Simulation summary

Sr2HfTiO6 in Amm2 by PBE (remark: doubtful) -> effective mass of electrons 2.06 mₑ
CrCoNi2B4 in Pm, +0.75% biaxial strain in the (001) plane by PBE -> density of states N(E) averaged over approximately EF ± 0.2 eV 0.486 states/eV per atom, total energy per atom referenced to zero strain 0.927 meV/atom, mean in-plane stress (negative in compression) 2.749 GPa
nickel orthotitanate in Fd-3m by PBE -> net magnetization 0.57 μB per atom
ordered Hf0.75Ti0.25O2 in C222 by r2SCANh -> calculated direct band gap 4.325 eV